Bi3SbTe4S2 [Pm]; MACE-MPA-0+D3(BJ) (machine-learned potential); enthalpy of formation -0.32 eV per atom
Bi2O2S [P-3m1]; PBEsol; enthalpy of formation -1.01 eV per atom
Ge2N2O [Cmc2_1]; BLYP (remark: doubtful: it includes the strain energy of another functional's geometry); enthalpy of formation -0.36 eV per atom
ZrHfMo [P3m1]; r2SCAN; enthalpy of formation 0.04 eV per atom
Cd2SrS3 [Immm]; HSE06; enthalpy of formation -1.18 eV per atom
NiAu3 [P4/mmm]; LDA; enthalpy of formation 0.03 eV per atom
Pt10CuNi [Imm2]; optPBE-vdW (remark: doubtful); enthalpy of formation 0.02 eV per atom
W3Mo5 [Im-3m]; LDA; enthalpy of formation -0.01 eV per atom
Al4N3P [Cm]; AM05 (remark: doubtful: it includes the strain energy of another functional's geometry); enthalpy of formation -0.97 eV per atom
RbKAg2Te2 [P-3m1]; vdW-DF3-opt2; enthalpy of formation -0.64 eV per atom
VWNbC3 [Imm2]; r2SCAN; enthalpy of formation -0.36 eV per atom
Ti4Pt4SnSi3 [I-42m]; PET-OMAD-S (machine-learned potential); enthalpy of formation -0.94 eV per atom
Zr4TiHfN6 [P3m1]; HSE06 (remark: doubtful: it includes the strain energy of another functional's geometry); enthalpy of formation -1.81 eV per atom
Ta7Pt [I4/mmm]; HSE06; enthalpy of formation -0.24 eV per atom
ZnCd2HgS3Se [Pm]; vdW-DF3-opt2; enthalpy of formation -0.56 eV per atom
Ge2In2Te5 [P-3m1]; rVV10; enthalpy of formation -0.19 eV per atom
PbSn4Se5 [R-3m]; LAK (remark: doubtful: it includes the strain energy of another functional's geometry); enthalpy of formation -0.35 eV per atom
Mg3PCl3 [Pm]; r2SCAN; enthalpy of formation -1.56 eV per atom
Ag2LaAs2 [P-3m1]; OFR2; enthalpy of formation -0.64 eV per atom
BePbPAs [I2_12_12_1]; r2SCAN; enthalpy of formation -0.11 eV per atom
Mg3HgS2Te2 [P3m1]; HSE06; enthalpy of formation -1.01 eV per atom
CuAgGa4As2S4 [C222]; r2SCAN+D4+SOC; enthalpy of formation -0.59 eV per atom
CsSnSb [R3m]; LDA; enthalpy of formation -0.37 eV per atom
YHI2 [P6_3/mmc]; HSE06+D3(BJ) (remark: doubtful: it includes the strain energy of another functional's geometry); enthalpy of formation -1.66 eV per atom
RuSi [Cmcm]; optB88-vdW; enthalpy of formation -0.02 eV per atom; vs experiment: RuSi (phase not stated): formation enthalpy -84.098 kJ/mol
CsRbH4N2 [Pm]; rMS-RPBEl (remark: doubtful: it includes the strain energy of another functional's geometry); enthalpy of formation -0.20 eV per atom
Ta8Si3Ge [P422]; LDA; enthalpy of formation -0.52 eV per atom
pyrochlore Lu2Zr2O7 [Fd-3m]; PBEsol; enthalpy of formation -3.47 eV per atom
Li2Cd2PSb [R3m]; SevenNet-0 (machine-learned potential); enthalpy of formation -0.40 eV per atom
RbLi2CuSe2 [I4mm]; LDA (remark: doubtful: it includes the strain energy of another functional's geometry); enthalpy of formation -0.92 eV per atom
KNaZn2As2 [P-3m1]; MS2 (remark: doubtful: it includes the strain energy of another functional's geometry); enthalpy of formation -0.42 eV per atom
LiGaSSe [I2_12_12_1]; LDA; enthalpy of formation -1.00 eV per atom